Compound, Symmetry, Case, Functional, Remark, Result
monoclinic ZrO2, P21/c, "vacancy of Zr, charge -3, spin 1/2, about C1 symmetry, nucleus: Zr with 7 O at 2.07 to 2.25 Å, 3.2 Å from the atom with the most spin", DFT-HSE06, this charge is never the stable one; the isotropic part is numerically unsure by about 3 MHz; the isotropic part lacks core polarization, isotropic ⁹¹Zr hyperfine coupling a 2.13 MHz
"amorphous mixed oxide of indium, gallium and zinc in the atomic proportions 1:1:2", -, "Zn atom (bonded to 4 O; 3.60 Å from the defect) at an O vacancy holding two H (charge +2; as one H on metal and a hydroxyl; the missing O was bonded to 2 In and 2 Zn; nearest metals In at 2.0 Å, Zn at 2.5 Å, In at 2.8 Å, Zn at 3.1 Å and Zn at 3.5 Å)", LAK on r2SCAN geometries, such values missed their lab check; a learned potential made the glass, quadrupole coupling C_Q of ⁶⁷Zn 20.1 MHz
underdense amorphous InGaZnO4 of density 4.75 g/cm³, -, "H atom (neighbours In at 1.72 Å (which has 4 O); nearest O at 2.83 and 2.94 Å) at interstitial H (charge -1; as H on metal; nearest metals In at 1.7 Å, Zn at 3.2 Å, Ga at 3.4 Å, Ga at 3.7 Å and Zn at 3.8 Å)", HSE06 on r2SCAN geometries, "such values missed their lab check, which had only other elements; a learned potential made the glass; usually not the lowest form at this charge", quadrupole coupling C_Q of ²H 0.061 MHz; field-gradient asymmetry η 0.05
wurtzite GaN with Sr on 4.17% of the cation sites and Zr on 4.17% of the cation sites, -, "stress-free, one quasi-random Ga44Sr2Zr2N48 cell", DFT-r2SCAN, not checked against measurements, lattice constant a 3.236 Å; lattice constant c 5.229 Å
the aqueous cleavage of the Si-O bond of Si(OSiH3)(OH)F-OSiH3 (a cluster model of SiO2) by water, -, "3 further explicit waters, in pure water, associative path", B3LYP-D4/C-PCM, this method missed its lab check, Gibbs energy rise at 25 °C (between the two points that set ωB97M-V's barrier) 62.2 kJ/mol
orthorhombic Ni2Si, "Pnma, #62", "suspended 0.47 nm diameter [010]-oriented nanowire, 6 atoms per repeat, as Ni4Si2", DFT-r2SCAN, -, mean change in bond length on relaxing from the ideal cut -3.7 %; largest distance between nuclei across the wire 3.1 Å
amorphous Si3N4 with 4.3 NH2 and 4.3 NH per nm², -, "reaction [C5H7O2]* + MoOF4 → F* + [C5H7O2]MoOF3 at a full inhibitor layer of acetylacetone (enol) (bound by Hacac + NH2* → C5H7O2* + NH3; 3.4 per nm²), 1.16 nm² cell, gas at 10 Pa", transition-state theory on optB88-vdW//r2SCAN+rVV10, not checked against measurements; its edge-sharing tetrahedra may be unusually reactive; one patch of a glass that a learned potential made; the slab has a lower form; with estimated vibrations, "log10 of the net rate per site in s⁻¹, ignoring competing reactions (250 °C) -18.1; log10 of the net rate per site in s⁻¹, ignoring competing reactions (400 °C) -13.7; log10 of the net rate per site in s⁻¹, ignoring competing reactions (550 °C) -10.9"
intermediate species in the vapor-phase ligand exchange of RhCl3 with AlI3 producing RhCl2I and AlClI2, -, "singlet, with both the old and the new bonds", ωB97X-D3(BJ), a ground state's spin is unsure, entropy at 298 K and 1 bar relative to the separated reactants -186.8 J/(mol K)